Q: What does r2SCAN + T-matrix and Boltzmann transport give for Pb on Si's site in β-Si3N4 (space group P63/m) (neutral, 1e20 defects/cm³) (remark: this method missed its lab check; this method makes the pure crystal's conductivity far too high)?
A: The defect contribution to the mean phonon scattering rate at 2 THz is 38 ns⁻¹, the defect contribution to the mean phonon scattering rate at 3 THz is 650 ns⁻¹, the defect contribution to the mean phonon scattering rate at 4 THz is 230 ns⁻¹, the defect contribution to the mean phonon scattering rate at 6 THz is 120 ns⁻¹, the defect contribution to the mean phonon scattering rate at 8 THz is 170 ns⁻¹ and the defect contribution to the mean phonon scattering rate at 12 THz is 140 ns⁻¹.